Simulation summary

| Formula | Space group | Case | Theory | Remark | Electron band mass [m_0] | measured |
|---|---|---|---|---|---|---|
| r-BN | R3m | at 4.5 GPa | rVV10 | - | 0.48 | - |
| Cd2Hg2Se3S | Pm | - | MVS | - | 0.12 | - |
| 51R-SiC | R3m | +3.6% uniaxial strain along [0001] | GFN1-xTB (tight binding) | - | 0.60 | unstrained SiC (alpha, wurtzite, P63mc): electron mass 0.6 m_e (300 K) |
| CdLi2SiS2Se2 | C2 | - | r²SCAN | - | 0.24 | - |
| C6Br6 | P21/c | - | rVV10 | - | 0.60 | - |
| C2N2S | Pbca | +2% biaxial strain in the (100) plane | r2SCAN+D3(BJ)-ATM | - | 1.70 | - |
| tetragonal WO3 | P4/ncc | +3.6% uniaxial strain along [100] | GGA-PBEsol | doubtful | 0.23 | unstrained WO3 (P21/c): electron mass 0.9 m_e (298 K, approximate value) |
| NO2 | P-1 | - | AK13 | doubtful | 6.27 | - |
| ReVMo2S8 | Imm2 | -2.4% biaxial strain in the (010) plane | r2SCAN+rVV10 | - | 0.64 | - |
| Al3Ga4P6As | R3m | +1% biaxial strain in the (10-10) plane | r²SCAN | - | 0.38 | - |
| AgYSe2 | R-3m | - | GGA-PBEsol | - | 0.86 | - |
| C8H6F4 | P-1 | - | r2SCAN+D3(BJ) | doubtful | 2.33 | - |
| C10H8Cl2CuI2N2 | P-1 | +1.5% uniaxial strain along [100] | HSEsol | doubtful | 2.90 | - |
| CdBaH4F8 | F222 | on the lattice of SrCdH4F8 | r²SCAN | - | 0.59 | - |
| C4H6Cl10Ge4 | P-1 | - | HSE06+D3 | - | 1.45 | - |
| YS2 | P21/c | - | r²SCAN | - | 0.39 | - |
| HgAg2Br2I2 | P1 | - | GGA-PBEsol | - | 0.21 | - |
| C20H24N4O10 | P-1 | at 1.5 GPa | mTASK | doubtful | 6.97 | - |
| CsRb2ReO4 | I-42m | - | DFT-LDA | - | 0.87 | - |
| GaAl3Cd2Se8 | C2 | - | DFT-LDA | - | 0.16 | - |
| C6H9N3S2 | P21 | -2.4% biaxial strain in the (001) plane | HSE12 | - | 2.46 | - |
| In2GaAlO6 | Cm | +1% biaxial strain in the (010) plane, other dimensions held | GGA-PBEsol | - | 0.22 | - |
| Ta2Li2SeTe3 | P3m1 | at 2 GPa | TASK | doubtful | 0.46 | - |
| Mg6Te5Se | C2/m | -2.4% uniaxial strain along [010] | LAK | - | 0.24 | - |
| Y2MgTe4 | R-3m | - | r2SCAN+D3(BJ) | - | 0.44 | - |
| Co2PtSiO4 | Fmm2 | - | r²SCAN | - | 2.01 | - |
| Sn3MgO4 | P4mm | - | r2SCAN+rVV10 | - | 0.48 | - |
| Al3ScN4 | R3m | - | mBJ | - | 1.80 | - |
| CO2 | Pbcn | at 1 GPa | r²SCAN | - | 0.71 | - |
| C16H10HgN4S4 | C2 | - | r2SCAN+D3(BJ) | doubtful | 0.70 | - |
| Ge4Se3Te | Pm | +1.6% uniaxial strain along [010] | r2SCAN+rVV10 | - | 0.27 | - |
| C8H8I4 | P21/c | +2% uniaxial strain along [010] | r2SCAN+D3(BJ) | - | 1.81 | - |